crystal & symmetry & case & functional & remark & isotropic ²⁹Si hyperfine coupling a [MHz] & axial ²⁹Si hyperfine coupling b (A∥ = a + 2b) [MHz] \\
\hline
4H-silicon carbide & P6$_3$mc, hexagonal & Ga at the Si position next to Cl at the C position (GaSi–ClC), 4H polytype, charge -1, spin 1/2, on the hexagonal site of C and the hexagonal site of Si, about C1 symmetry, nucleus: Si with 4 C at 1.89 Å and 1 Si at 2.63 Å, 2.63 Å from the atom with the most spin & HSE06 & rough, as it's sensitive to the k-mesh; the isotropic part lacks core polarization & -20.7 & -1.50 \\
diamond cubic silicon & - & Mn interstitial next to a substitutional Ga atom ($\mathrm{Mn_{i}}$–$\mathrm{Ga_{Si}}$), charge 0, spin 2, about Cs symmetry, nucleus: Si with 3 Si at 2.35 to 2.39 Å, 1 Ga at 2.47 Å and 1 Mn at 2.70 Å, 2.7 Å from the atom with the most spin, mean of 2 alike & PBEsol on HSE06 geometries & the isotropic part lacks core polarization & -5.30 & -2.42 \\